Calculations on Rh₂CrO₆ (space group P-31m) with DFT (r2SCAN) yield a permittivity at 633 nm (ε1) of 6.6 and a permittivity at 633 nm (ε2) of 5.0. Calculations on AgCaSeBr (space group R-3m) with r2SCAN+rVV10 yield an electron density of states mass of 0.38 m_e, an effective density of conduction states at 300 K of 5.8e+18 per cm³, a distance to the next conduction band of 1.06 eV, a hole mass of 2.3 m_e, a hole density of states mass of 4.4 m_e and an effective density of valence states at 300 K of 2.3e+20 per cm³.